Calculated properties

ordered Hg₀.₂₅Zn₀.₇₅Se₀.₅Te₀.₅ (space group R3m); MACE-MPA-0 (machine-learned potential); formation enthalpy: -0.46 eV atom⁻¹
ordered Mg₀.₅Zn₀.₅Lu (space group Fm-3m); MACE-MPA-0 (machine-learned potential); formation enthalpy: -0.16 eV atom⁻¹
Hf₄CO (space group P2/m); MS0; formation enthalpy: -1.23 eV atom⁻¹
ordered MoIn₀.₅Ga₀.₅O₃ (space group Pm); GGA-PBEsol; formation enthalpy: -1.48 eV atom⁻¹
AgNi2Cu3 (space group P6/mmm); WC (remark: doubtful: it includes the strain energy of another functional's geometry); formation enthalpy: 0.23 eV atom⁻¹
InScGaN₃ (space group Imm2); r2SCAN+rVV10; formation enthalpy: -0.80 eV atom⁻¹
Nb₂InScS₈ (space group P2); r2SCAN+D3(BJ)-ATM; formation enthalpy: -1.18 eV atom⁻¹
Hf5Ta (space group P-62m); PET-OMat-S (machine-learned potential); formation enthalpy: 0.07 eV atom⁻¹
GaAsO₄ (space group F-43m); TM; formation enthalpy: -1.34 eV atom⁻¹; vs experimental value: GaAsO4 (P3121): formation enthalpy -240.6 kcal/mol, or -1.739 eV/atom (298 K)
AlCdAuTe₃ (space group Cm); GGA-PBEsol; formation enthalpy: -0.27 eV atom⁻¹
HfGeTe (space group P4/nmm); MS-PBEl; formation enthalpy: -0.71 eV atom⁻¹
TlGa₃InSb₅ (space group R3m); PET-OMat-S (machine-learned potential); formation enthalpy: -0.06 eV atom⁻¹